CsTl$_{2}$NbTe$_{3}$Se [Cm] by r²SCAN (remark: doubtful) => electron effective mass m* 0.79 m₀
LaYAgAl [F$\bar{4}$3m], (110) facet, 5.2 Å thick layer by r²SCAN => nearest-neighbor distance averaged over all atoms 2.997 Å, distance between the top and bottom atomic planes of the slab 3.454 Å, separation of the closest pair of atoms 2.943 Å
Mg2LaAg [F-43m], Sr substituting for La, 1 in 8 by GGA-PBEsol => density of states within about 0.4 eV of the Fermi energy 0.616 states/eV per atom
Hf$_{2}$Co$_{3}$Ge [P6$_{3}$/mmc], (10$\bar{1}$0) facet, 12.9 Å thick layer by r²SCAN => nearest-neighbor distance averaged over all atoms 2.500 Å, distance between the top and bottom atomic planes of the slab 11.60 Å, separation of the closest pair of atoms 2.293 Å
Ca$_{3}$Pt$_{2}$Ni$_{7}$ [R$\bar{3}$m], neutral antisite Ni on the Pt sublattice, calculated in a cell of 36 atoms by LDA (remark: doubtful) => net spin magnetisation per cell 1.145 μB
ScRhCu$_{2}$ [P4/mmm], Fe substituting for Rh, 1 out of 8 by PET-OMat-S (machine-learned potential) => substitution energy E$_{sub}$ 1.83 eV
Mn6Co5Ni [Immm], neutral Mn vacancy (next to 7 Co and 1 Ni), 24-atom cell, from the pure elements by HSE (remark: doubtful: it includes the strain energy of another functional's geometry) => defect formation energy -1.03 eV
Au$_{4}$Ag$_{3}$In$_{2}$, (001) film, ~8 Å thick, indexed on the ordered crystal's axes, outermost Ag replaced by Cu by SG4 (remark: doubtful) => E$_{vac}$ − E$_{F}$ 4.14 eV
Zn$_{2}$HfSiO$_{6}$ [R3] by MACE-MPA-0 (machine-learned potential) => Θ$_{D}$ (elastic) 575.8 K
ordered FeCu$_{2}$Al$_{2.5}$In$_{1.5}$ [C2] by PBEsol+DMFT => largest persistent d-electron local moment in the paramagnet 1.159 μB, maximum equal-time d-shell moment 1.913 μB, ratio of the quasiparticle effective mass to the band mass 2.389
CsLiCdO$_{2}$ [P$\bar{1}$] by SCAN+rVV10 (remark: doubtful: it includes the strain energy of another functional's geometry) => formation energy from the elements -1.55 eV/atom
GaAl$_{4}$N$_{2}$As$_{3}$ [R3m], (11$\bar{2}$0) facet, 3.7 Å thick layer by HSE (remark: doubtful: it includes the strain energy of another functional's geometry) => surface energy 0.11 J m-2
Mg2GeSe4 [I-42m] by HSE => theoretical max. energy gap near E$_{F}$ 3.074 eV, theoretical energy of the lowest unoccupied state relative to the highest occupied state 3.074 eV; vs lab value: Mg2GeSe4 (orthorhombic, Pnma): band gap = 2.02 eV (single crystal)
NbWGeSi$_{3}$ [P4mm] by PBEsol+DMFT => largest persistent d-electron local moment in the paramagnet 0.086 μB, maximum equal-time d-shell moment 1.716 μB
HCoOCl [P6$_{3}$mc], (11$\bar{2}$0) facet, 4.9 Å thick layer by HSE => distance between the top and bottom atomic planes of the slab 5.624 Å, separation of the closest pair of atoms 0.971 Å
LaRhSn2 [Cmcm], (100) surface, 4.5 Å film by GGA-PBEsol => surface energy 0.94 J m-2
CaLaIrCu [Amm2] by PET-OMat-S (machine-learned potential) => formation energy from the elements -0.43 eV/atom
Ta$_{3}$FeS$_{6}$ [P6$_{3}$22], Co substituting for Fe, 1 out of 4 by optPBE-vdW => density of states within about 0.4 eV of the Fermi energy 0.378 states/eV per atom, spin polarisation in the vicinity of the Fermi level 0.28 %, largest local spin magnetic moment μ$_{spin}$ 0.471 μB
Mn$_{3}$Ga$_{2}$Al$_{2}$ [C2/m] by HISS => total magnetic moment per atom 1.53 μ_B/atom
BaCaCdSb2 [Cmc21], neutral Ba vacancy, 30-atom cell, from the pure elements by MACE-MPA-0 (machine-learned potential) => defect formation energy 3.12 eV
MgTi$_{2}$C [R3m] by GGA-PBEsol => average volume per atom 15.1 Å3/atom
AuAgSb [F$\bar{4}$3m], (110) facet, 4.5 Å thick layer by GGA-PBEsol => density of states within about 0.2 eV of the Fermi energy 0.494 states/eV per atom
MnVP2O8F2 [P-1] by r2SCAN+rVV10 => largest local spin magnetic moment μ$_{spin}$ 3.423 μB
Pd2GeSi [P4mm], Pt substituting for Pd (10-fold site), 1 in 16 by vdW-DF3-opt1 (remark: doubtful: it includes the strain energy of another functional's geometry) => substitution energy E$_{sub}$ -0.07 eV
Cu$_{2}$GeS$_{3}$ [Imm2], Cl substituting for S (next to 3 Cu and 1 Ge), 1 out of 15 by r²SCAN => cell parameter a 3.848 Å, cell length b 11.12 Å, cell length c 5.237 Å, ⟨d$_{NN}$⟩ (dopant site, 4-fold coordination) 2.555 Å, change in average atomic volume 2.046 %
Ge$_{6}$SSe$_{3}$Te$_{2}$ [P1], As substituting for Te (site 2 of 2), 1 out of 8 by PET-MAD-S 1.6 (machine-learned potential) => substitution energy E$_{sub}$ 0.31 eV
Pt$_{3}$SnSeS$_{7}$ [Cm], neutral vacancy on the Pt sublattice (site 1 of 3), calculated in a cell of 24 atoms by M08-HX => theoretical max. energy gap near E$_{F}$ 3.432 eV, theoretical energy of the lowest unoccupied state relative to the highest occupied state 3.432 eV
MgSc2Ir [Fm-3m], (110) surface, 7.0 Å film by HSE => density of states within about 0.2 eV of the Fermi energy 0.689 states/eV per atom
ScHfPd$_{6}$ [P4/mmm] by GGA-PBEsol => average volume per atom 15.4 Å3/atom
Mg2TiAu3 [P4/mmm], (101) surface, 12.1 Å film by LDA => density of states within about 0.2 eV of the Fermi energy 0.662 states/eV per atom, spin polarisation in the vicinity of the Fermi level 7.68 %, largest local spin magnetic moment μ$_{spin}$ 0.915 μB
PbO$_{2}$ [Pnnm], (010) facet, 12.5 Å thick layer by GGA-PBEsol => ionization potential (IP) 7.67 eV
Ac$_{4}$Cu$_{3}$AgO$_{4}$SeS$_{3}$ [Cm] by HSE => density ρ 7.887 g/cc, nearest-neighbor distance averaged over all atoms 2.452 Å, cell parameter a 8.273 Å, cell length b 8.279 Å, cell length c 9.786 Å, conventional unit-cell parameter β 114.7 °